First-principles data

ordered MgS0.5Se0.5 (R-3m, rhombohedral) (biaxially strained by -3% in the (0001) plane) was studied in DFT-PBEsol, where its average volume per atom equals 18.0 Å³/atom.